r2SCAN+rVV10 gives an unsupported (112) nanosheet comprising 8 cationic layers of t-Hf$_{0.5}$Zr$_{0.5}$O$_2$ (P42/nmc) (hkl relative to a 3.6 Å × 3.6 Å × 5.2 Å cell, alternating Hf and Zr cation planes, each surface covered with 3 HF per 37 Å² cell) (remark: not checked against measurements; it may have no barrier to the lower form; only metastable) a surface stress along the cell's 5.06 Å edge (positive if tensile) of 1.39 N/m, a surface stress perpendicular to the cell's 5.06 Å edge (positive if tensile) of 0.67 N/m and a magnitude of the shear surface stress along the cell's 5.06 Å edge of 0.03 N/m.